DFT results

When the ligand transfer F* + CH3COCl → Cl* + CH3COF, which hands Cl to a top Zn atom (originally bonded to 4 F and 1 O) on fluorinated wurtzite ZnO(10-10), with 11.9 F per nm² (1.34 nm² cell) is calculated with r2SCAN+rVV10 (remark: the surface is metastable, as it has a lower form), the chlorine-zinc distance in the transition-state geometry, for the bond that forms is 2.43 Å, the carbon-fluorine distance in the transition-state geometry, for the bond that forms is 2.59 Å, the carbon-chlorine distance in the transition-state geometry, for the bond that breaks is 2.48 Å, the fluorine-zinc distance in the transition-state geometry, for the bond that breaks is 2.03 Å and the ω_imag at the TS, lower bound on its absolute value is 56 cm⁻¹.